Calculated properties

rVV10 run on orthorhombic copper metagermanate, Zn(Ge) center, 1 in 8 (remark: not the ground state) finished: energy of substitution = 1.76 eV
r2SCAN run on β-bismuth orthoniobate, Au(Nb) center (site 1 of 2), 1 in 4 finished: energy of substitution = 11.40 eV
LDA run on ordered PbSe₀.₆₂₅Te₀.₃₇₅ (C2/m, #12), S(Te) center (site 1 of 2), 1 in 9 (remark: doubtful: it includes the strain energy of another functional's geometry) finished: energy of substitution = -0.57 eV
r2SCAN run on TaGe (P2₁3, #198), As(Ge) center, 1 in 16 finished: energy of substitution = -0.46 eV